PET-OMat-S (machine-learned potential) gives trigonal Ru5Co7 [P3m1] (remark: without LO-TO splitting) a highest optical phonon frequency at Γ of 274 cm-1.
PET-OMat-S (machine-learned potential) predicts that orthorhombic Ba2IrAuIn4 [Amm2] (remark: without LO-TO splitting) has a highest optical phonon frequency at Γ of 138 cm-1.
EAM (force field) gives tetragonal TiFe2Al [P4/mmm] (-2.25% (100) biaxial strain, out-of-plane dimension fixed) (remark: without LO-TO splitting) a highest optical phonon frequency at Γ of 290 cm-1.
SevenNet-0 (machine-learned potential) gives tetragonal VTaCoSi2 [I-4m2] (remark: without LO-TO splitting) a highest optical phonon frequency at Γ of 646 cm-1.
SevenNet-0 (machine-learned potential) predicts that monoclinic SrO6Br2 [C2/c] (remark: without LO-TO splitting) has a highest optical phonon frequency at Γ of 768 cm-1.
r²SCAN gives tetragonal MgMn2B2 [I4/mmm] (remark: doubtful: it relaxed to a cell whose proportions differ from the given one's by over 8%; without LO-TO splitting) a highest optical phonon frequency at Γ of 506 cm-1.
HSE gives TiRhCoPb [F-43m] (remark: not the ground state; without LO-TO splitting) a highest optical phonon frequency at Γ of 208 cm-1.
GGA-PBEsol predicts that tetragonal K3Tl2AuO2Te [P-4m2] (remark: without LO-TO splitting) has a highest optical phonon frequency at Γ of 571 cm-1.
SevenNet-l3i5 (machine-learned potential) gives hexagonal NaMg5 [P6/mmm] (remark: without LO-TO splitting) a highest optical phonon frequency at Γ of 236 cm-1.
r²SCAN predicts that UIr3B2 [P6/mmm] (remark: doubtful; without LO-TO splitting) has a highest optical phonon frequency at Γ of 624 cm-1.
SevenNet-0 (machine-learned potential) predicts that tetragonal Fe2NiB2 [P4/mbm] (remark: without LO-TO splitting) has a highest optical phonon frequency at Γ of 735 cm-1.
GGA-PBEsol gives monoclinic ordered Sc0.5Ga0.25Al0.25N [Cm] (remark: without LO-TO splitting) a highest optical phonon frequency at Γ of 685 cm-1.